Simulation summary

| crystal | system | functional | remark | Zn 2p3/2 chemical shift referenced to the substrate's own Zn 2p3/2 line [eV] |
|---|---|---|---|---|
| amorphous InGaZnO4 with 6.9 OH per nm² | surface Zn atom (bonded to 3 O, and to F of the adsorbate; 1.2 Å below the adsorbate-free surface's top heavy atom) beside reacted MoF6 (turned into F6MoO (with O from the slab, on In and Zn)), coverage 0.86 per nm² | PBEsol ΔSCF on r²SCAN+rVV10 geometries | its lab check passed, but had no case like this; one small patch, and a learned potential made the glass; the surface is metastable, as it has a lower form; other products may be lower | 1.04 |
| bare wurtzite ZnO(10-10) surface | surface Zn atom (bonded to 3 O, and to Cl of the adsorbate; 0.1 Å above the adsorbate-free surface's top heavy atom; one of 4 alike) beside the adsorbed product of the step HfCl3* → HfCl2* + Cl* (earlier: HfCl4 dissociates at its bond to Cl), surface concentration Γ = 0.75 nm⁻² | HSE06 ΔSCF on r²SCAN+rVV10 geometries | its lab check passed, but had no case like this; the product may have lower forms | 0.68 |